Calculated properties

| Crystal | Space group | experimental value | Theory | Bulk modulus K [GPa] |
|---|---|---|---|---|
| CuAu-ordered In₀.₅Ga₀.₅Sb | P4̄m2, tetragonal | - | r2SCAN+rVV10 | 50 |
| Ag16Sn7MoTe16Se8 | Pm | - | r2SCAN+rVV10 | 46 |
| orthorhombic Gd₂AgAl₃ | Pmm2, orthorhombic | - | DFT (r2SCAN) | 75 |
| GdTa3O9 | P21/m | - | DFT (r2SCAN) | 148 |
| 6H-CaAlSi | P63/mmc | - | DFT (r2SCAN) | 60 |
| Fe2P-type dipalladium silicide | - | - | DFT (r2SCAN) | 192 |
| Pt31WS32 | Imm2 | - | DFT (r2SCAN) | 141 |
| Ca3Si2P4 | P21/c | - | DFT (r2SCAN) | 62 |
| NaCN2H | Pbcm | - | r2SCAN+rVV10 | 34 |
| orthorhombic Y₃HgSe₂ | Immm, orthorhombic | - | r2SCAN+rVV10 | 75 |
| monoclinic HfVO₄ | C2/m, monoclinic | - | DFT (r2SCAN) | 151 |
| LiBiF4 | I41/a | - | r2SCAN+rVV10 | 82 |
| monoclinic Ti₂Ta₂C₃ | C2/m, monoclinic | - | DFT (r2SCAN) | 235 |
| cubic ordered Hg₀.₂₅Cd₀.₇₅Se | P4̄3m, cubic | - | r2SCAN+rVV10 | 54 |
| cubic perovskite lead hafnium oxide | - | PbHfO3 (orthorhombic perovskite, Pbam): bulk modulus 142 GPa | r2SCAN+rVV10 | 183 |
| rhombohedral Sc₃Pd₄ | R3̄, rhombohedral | - | DFT (r2SCAN) | 121 |
| orthorhombic Ca₃Pt₂P₃ | Cmcm, orthorhombic | - | DFT (r2SCAN) | 81 |
| cubic LiPt₇ | Fm3̄m, cubic | - | DFT (r2SCAN) | 242 |
| KCdAs | P4/nmm | - | DFT (r2SCAN) | 30 |
| orthorhombic barium lanthanum indate (BaLaInO₄) | Pca2₁, orthorhombic | - | DFT (r2SCAN) | 110 |
| rhombohedral Hf₂Te₃ | R3̄, rhombohedral | - | r2SCAN+rVV10 | 62 |
| orthorhombic TiW | Cmmm, orthorhombic | - | DFT (r2SCAN) | 199 |
| orthorhombic ErTa₃C₄ | Cmmm, orthorhombic | - | DFT (r2SCAN) | 284 |
| monoclinic SrRhBi | P2₁/c, monoclinic | - | DFT (r2SCAN) | 51 |